RPBE on r²SCAN geometries run on Zn_W substitutional defect in amorphous WN, unweighted average over sites (remark: not checked against measurements; a learned potential made the glass; only 1 site gave a value; sites were chosen for an easy hop of the host's atom) finished: migration energy for exchange with a neighbouring W vacancy = 0.10 eV
RPBE on r²SCAN geometries run on Ir on W's site in amorphous W36Si14N50, mean over sites (remark: not checked against measurements; a learned potential made the glass; some hops don't start from their lowest state; some hops end in hardly any well; the glass settled further at some sites; sites were chosen for an easy hop of the host's atom) finished: migration energy for exchange with a neighbouring W vacancy = 1.21 eV
RPBE on r²SCAN geometries run on Rh_W substitutional defect in amorphous W4N, unweighted average over sites (remark: not checked against measurements; a learned potential made the glass; other atoms move most in some hops; sites were chosen for an easy hop of the host's atom) finished: migration energy for exchange with a neighbouring W vacancy = 0.56 eV
RPBE on r²SCAN geometries run on Y_W substitutional defect in amorphous WN, unweighted average over sites (remark: not checked against measurements; a learned potential made the glass; only 2 sites gave a value; sites were chosen for an easy hop of the host's atom) finished: migration energy for exchange with a neighbouring W vacancy = 0.35 eV, relative activation energy for vacancy hopping vs W (barrier difference less binding) = -1.08 eV